DFT results

According to transition-state theory on PBE0-D3(BJ), the gas-phase reaction GeH3(NEt2) → GeH3(NHEt) + C2H4 (remark: not checked against measurements) has a log10 of the high-pressure-limit rate constant in s⁻¹ at 200 °C of -15.8, a log10 of the high-pressure-limit rate constant in s⁻¹ at 300 °C of -10.7 and a log10 of the high-pressure-limit rate constant in s⁻¹ at 400 °C of -7.1.